| formula | symmetry | case | method | remark | surface energy [J/m2] |
|---|---|---|---|---|---|
| Ca2AgCu2 | C2/c | (010) surface, 11.1 Å film | DFT-LDA | doubtful: it includes the strain energy of another functional's geometry | 0.9 |
| V5Mo2 | C2/m | (100) surface, 13.4 Å film | DFT-LDA | doubtful: it includes the strain energy of another functional's geometry | 3.3 |
| CuTiGe | P63mc | (11-20) surface, 8.1 Å film | r²SCAN+SOC | doubtful: it includes the strain energy of another functional's geometry | 1.7 |
| AuSnSbTe3 | P21/m | (010) surface, 4.3 Å film | PET-OMat-S (machine-learned potential) | - | 0.1 |
| LiSrBi(100) slab | P4/nmm | 4.8 Å film | PBEsol+D3 | doubtful: it includes the strain energy of another functional's geometry | 0.8 |
| SnNb2O6 | C2/c | (001) surface, 11.1 Å film | rev-vdW-DF2 | doubtful: it includes the strain energy of another functional's geometry | 0.8 |
| ZrMoSi | Pnma | (001) surface, 4.1 Å film | MS-B86bl | doubtful: it includes the strain energy of another functional's geometry | 2.5 |
| Sr2Sc2O5(010) slab | C2/m | 8.2 Å film | HISS | doubtful: it includes the strain energy of another functional's geometry | 1.1 |
| Sc4PtNi2Au | R-3m | (10-10) surface, 5.3 Å film | HSE03 | doubtful: it includes the strain energy of another functional's geometry | 1.4 |
| Ta5W3 | P4/mmm | (110) surface, 4.6 Å film | r²SCAN+SOC | - | 2.9 |
| Y5Ir4Ni(110) slab | P4/mmm | 4.7 Å film | r²SCAN+rVV10 | - | 1.4 |
| Ti3Au4Al | I4/mmm | (100) surface, 8.8 Å film | r2SCAN meta-GGA | doubtful: it includes the strain energy of another functional's geometry | 1.4 |
| Au3AgZn4(11-20) slab | R-3m | 4.4 Å film | MACE-MPA-0 (machine-learned potential) | - | 0.6 |
| Nb4CrN5(100) slab | I4/m | 13.7 Å film | MACE-MPA-0 (machine-learned potential) | - | 1.1 |
| GaAl3P2As2(11-20) slab | P3m1 | 5.9 Å film | DFT-LDA | doubtful: it includes the strain energy of another functional's geometry | 0.9 |
| Sc6N5(110) slab | C2/m | 4.5 Å film | MACE-MPA-0 (machine-learned potential) | - | 1.6 |
| TiIn3 | I4/mmm | (100) surface, 6.2 Å film | PET-OMAD-S (machine-learned potential) | - | 1.1 |
| Y2RhSi2 | P4/mbm | (100) surface, 9.7 Å film | N12 | doubtful: it includes the strain energy of another functional's geometry | 2.0 |
| Ta4WC5 | C2/m | (100) surface, 18.0 Å film | MACE-MPA-0 (machine-learned potential) | - | 2.9 |
| In3Al2P4As(100) slab | C2 | 4.5 Å film | PET-OMAD-S (machine-learned potential) | - | 1.0 |
| Sc2HfPd3Ge3 | Amm2 | (110) surface, 7.3 Å film | HSE06 hybrid DFT | doubtful: it includes the strain energy of another functional's geometry | 1.9 |
| MnFe2Al3(101) slab | P4/mmm | 10.8 Å film | r2SCAN meta-GGA | - | 1.9 |
| YTaN2O | Pnma | (100) surface, 5.7 Å film | r²SCAN+D3(BJ)-ATM | - | 1.7 |
| Zr2InAl(110) slab | Pmmm | 7.5 Å film | DFT (PBEsol) | - | 1.5 |
| SrNiCu2 | R3m | (11-20) surface, 10.3 Å film | AM05 | - | 1.4 |
| Zr4CoGa(101) slab | P4/mcc | 4.1 Å film | r²SCAN+SOC | doubtful: it includes the strain energy of another functional's geometry | 1.8 |
| CdZn2S3 | P31m | (10-10) surface, 17.5 Å film | SG4 | doubtful: it includes the strain energy of another functional's geometry | 0.4 |
| Ni3Sn2Sb(100) slab | Cmcm | 17.7 Å film | HSE06 hybrid DFT | doubtful: it includes the strain energy of another functional's geometry | 1.4 |
| CoAuSn4(101) slab | P4/mmm | 14.8 Å film | r2SCAN meta-GGA | - | 0.5 |
| MgMnF4 | C2/c | (001) surface, 7.3 Å film | DFT (PBEsol) | - | 0.5 |
| ferrous niobate(001) slab | C2/m | 11.9 Å film | r²SCAN+rVV10 | - | 1.3 |
| Rb2GeClBr3 | Immm | (100) surface, 10.3 Å film | HSE06 hybrid DFT | - | 0.1 |